First-principles data

1. AgCu3F12Rb4 (I4/mmm): r2SCAN+U nearest neighbours (Cu–F) 1.87 Å, nearest neighbours (Ag–F) 2.05 Å, nearest neighbours (Rb–F) 2.95 Å
2. Ca2GaRh3 (R-3m): r2SCAN meta-GGA mean Bader charge (Ca) 1.32 e, mean Bader charge (Rh) -0.91 e, mean Bader charge (Ga) 0.10 e
3. HfRh6Zr5 (C2/m): r2SCAN meta-GGA permittivity at 633 nm (ε1) 1.8, permittivity at 633 nm (ε2) 23
4. Ge2MnPd8 (Cm): r2SCAN meta-GGA states at the Fermi level 0.41 per eV per atom
5. Co3La4MnO12 (P-1): r2SCAN+U shifted to the HSE06 gap refractive index at long wavelengths 2.98, electronic permittivity 8.91, refractive index at 589 nm 2.20, birefringence at long wavelengths 0.036, birefringence at 589 nm 0.183, onset of direct absorption at 1 per μm 1.35 eV
6. Mg2Ru2Sn (P4/mbm): r2SCAN meta-GGA formation energy -0.09 eV per atom
7. Ca4Co2NiC5 (C2/m): r2SCAN meta-GGA (remark: metallic, and in good metals electrons carry most of the heat) bulk over shear modulus 2.39, longitudinal sound speed 6.16 km/s, transverse sound speed 3.19 km/s, mean sound speed 3.58 km/s, Debye temperature 427 K, minimum lattice thermal conductivity 1.1 W/(m K)
8. Cs2O7PbV2 (R-3m): r2SCAN meta-GGA field gradient Vzz (Cs) 9.83 ×10²¹ V/m², field gradient's asymmetry (Cs) 0.00, quadrupole coupling size (Cs) 0.816 MHz, highest NQR line (Cs) 0.175 MHz, field gradient Vzz (Pb) 5.98 ×10²¹ V/m², field gradient's asymmetry (Pb) 0.00